Calculated properties

Task: estimate the r²SCAN result for a selenium-for-oxygen substitution (SeO) (site 3 of 3) in tantalum pentoxide [Cmmm] (substitution level 1/30).
Answer: ΔE<sub>sub</sub> 4.8 eV

Task: estimate the r2SCAN+SOC result for a hafnium-for-titanium substitution (HfTi) in Ti<sub>2</sub>GaC MAX phase (substitution level 1/16).
Answer: ΔE<sub>sub</sub> 0.2 eV

Task: estimate the vdW-DF3-opt1 result for Au substituting for Zn (site 2 of 3) in Ba2Zn4In3Sn [P-4m2] (1 in 16) (remark: doubtful: it includes the strain energy of another functional's geometry).
Answer: ΔE<sub>sub</sub> -0.5 eV

Task: estimate the PBEsol+D3(BJ) result for a germanium-for-gallium substitution (GeGa) (site 1 of 2) in Ga<sub>4</sub>Al<sub>3</sub>P<sub>7</sub> [Imm2] (substitution level 1/8) (remark: doubtful: it includes the strain energy of another functional's geometry).
Answer: ΔE<sub>sub</sub> 1.4 eV